First-principles data

At the GGA-PBEsol level, TiIr₂ intermetallic [I4₁/amd] shows a density of states within about 0.4 eV of the Fermi level of 0.654 states/eV per atom. According to r²SCAN, Cu₃AuMg₆ intermetallic [Amm2] has a density of 5.209 g/cm³, a mean distance to the nearest neighbour of 2.712 Å, a lattice constant a of 4.492 Å, a lattice constant b of 4.492 Å, a lattice constant c of 16.86 Å and a mean distance from the Mg site to its 12 nearest neighbours of 2.966 Å. At the MS2 level, GeSSe [Pm] (remark: doubtful: the gap is so narrow that the bands may be crossed or inverted) shows a computed band gap of 0.06 eV. At the LDA level, PtCo₃Al₄ intermetallic [Im3̄m] shows a formation energy of -0.68 eV/atom. According to SCAN, LaPd₄Zn intermetallic [F4̄3m] (remark: doubtful: it includes the strain energy of another functional's geometry) has a formation energy of -0.63 eV/atom. At the HSE06+D3(BJ) level, C10H12N2O8S2 [P-1] (at 0.5 GPa) shows a computed band gap of 5.12 eV. At the SevenNet-0 (machine-learned potential) level, the cobalt palladium germanide Co₆PdGe₄ [P3m1] shows a formation energy of -0.14 eV/atom. According to rev-vdW-DF2, the tungsten titanium molybdenum telluride WTiMo₂Te₈ [Imm2] (under uniaxial strain of -2.4% in the [010] direction) has a volume of 25.1 Å³/atom. At the optB88-vdW level, Pt5Ni3 [Cmmm] shows a net magnetic moment of 0.39 μB/atom. At the HSE level, the rhodium aluminum silicide Rh₃Al₃Si [R3̄m] shows an elastic constant C33 of 308.0 GPa, an elastic constant C44 of 50.35 GPa, a Poisson's ratio (Hill average) of 0.367, a longitudinal speed of sound in a polycrystal of 6.153 km/s, a transverse speed of sound in a polycrystal of 2.823 km/s and an elastic Debye temperature of 390.1 K. At the GGA-PBEsol level, TiPd [P4/nmm] shows a density of states within about 0.2 eV of the Fermi level of 1.040 states/eV per atom and a mean Fermi velocity of 2.708 10⁵ m/s. According to PET-OMat-S (machine-learned potential), InCrGaF6 [C2] has a volume of 17.4 Å³/atom. At the rMS-RPBEl level, PuIn₂ intermetallic [Fd3̄m] shows a formation energy of -0.28 eV/atom. At the rSCAN level, Sc6C2N [C2/m] shows a density of states within about 0.2 eV of the Fermi level of 0.471 states/eV per atom. At the AM05 level, Cu2CdGeSe2Te2 [P1] (P1 order with 50% unlike pairs) (remark: doubtful: it includes the strain energy of another functional's geometry) shows a formation energy of -0.08 eV/atom. At the r2SCAN+D3(BJ) level, VMoS₂Se₂ [R3m] ((0001)-plane biaxial strain: -2.4%, cell clamped out of plane) shows a net magnetic moment of 0.15 μB/atom. At the GGA-PBEsol level, a nanosheet of ordered MoSSe₀.₅Te₀.₅ (+1.6% in-plane biaxial strain) (remark: doubtful) shows a hole mass (harmonic mean over directions) of 1.823 m_e. At the MS0 level, NdOAt [P4/nmm] shows a largest spin moment on one atom of 2.574 μB. At the HSE level, the lithium rhodium selenide LiRhSe₂ [P3̄m1] (at 16 GPa) shows a change in volume of -16.45 %. According to HSE03, Pd₇Sn₃ intermetallic [C2/m] has a computed band gap of 0.00 eV. At the HSE level, ordered LaHg₃Si₀.₅Ge₀.₅ [Amm2] (lattice parameters set to La₂Zn₆SiGe values) shows a computed band gap of 0.00 eV. At the rVV10 level, Hf₃V₂Se₉Te [P3m1] shows a density of states within about 0.4 eV of the Fermi level of 0.434 states/eV per atom, a spin polarisation near the Fermi level of 64.27 % and a largest spin moment on one atom of 1.332 μB. At the GGA-PBEsol level, ordered Cd₀.₆Zn₀.₄Se₀.₈Te₀.₂ [R3m] shows a volume of 26.9 Å³/atom. According to GGA-PBEsol, NaLi2Rh3Te6 [R-3] has a lowest optical phonon at the zone centre (negative if imaginary) of 70.03 cm⁻¹.